The (100) facet of monoclinic Li₃LaPd₂ in #12 was studied in r2SCAN, where its surface energy equals 0.8 J/m2. Within r2SCAN, against HSE06's band edges, Fe on Ta's site in M'-YTaO4 in P2/c is found to have a defect's donor level, below the conduction-band bottom of 4.83 eV, a defect's acceptor level, above the valence-band top of 2.08 eV and a defect's deepest level, from the nearer band edge of 2.53 eV. trigonal Ni₁₃Ga₃Ge₆ in #152 was studied in r2SCAN, where its net moment equals 0.0 μB/atom. Within r2SCAN (on a learned potential's structures, which DFT didn't relax again where its forces were small, with any size correction from that potential's own relaxations), cubic Y₃InO₆ in #206 (ion: H, by: interstitial, directions: 1) is found to have a migration barrier for interstitial H along the easiest path of 0.879 eV. Within r2SCAN+rVV10, Ca3Te2Se in P-3m1 is found to have a net moment of 0.0 μB/atom. Within r2SCAN+rVV10, BaCu2Te2 in Pnma is found to have a bulk modulus of 55 GPa. Within r2SCANh, monoclinic Lu₁₆O₁₆TeSe₇ in #12 is found to have a net moment of 0.0 μB/atom. Within r2SCAN, orthorhombic Cu₂₄Al₇Si in #44 is found to have a shear modulus of 56 GPa and a Young's modulus of 151 GPa. Within r2SCAN, the (130) facet of orthorhombic V₄SiC₂ in #63 is found to have a work function of 4.5 eV. Within r2SCAN, tetragonal TaFeIr₂ in #123 is found to have a shear modulus of 142 GPa and a Young's modulus of 364 GPa. The (0001) facet of rhombohedral Gd₆WO₁₂ in #148 was studied in r2SCAN+rVV10, where its semilocal electron affinity equals 2.83 eV and its semilocal ionisation energy equals 6.03 eV. VAgAl in P4/nmm was studied in PBEsol, where its shear modulus equals 67 GPa and its Young's modulus equals 173 GPa. MgSn(BO3)2 in R-3 was studied in r2SCAN+rVV10, where its depth of the self-trapped hole's level equals 1.90 eV and its hole self-trapping energy equals 0.69 eV. tetragonal Mn₆AlGe in #123 was studied in r2SCAN, where its volume equals 14 Å³/atom. Within r2SCAN+rVV10, orthorhombic MgCuAs in #62 is found to have a calculated band gap of 0.3 eV. Within r2SCAN, the (112̄2) facet of hexagonal Nb₅Si₃B in #193 is found to have a surface energy of 2.5 J/m2.